Calculated properties

Within GLLB-SC, SnPbO2 (space group Cmc21) (under 1 GPa) is found to have a theoretical band gap Eg of 2.8 eV.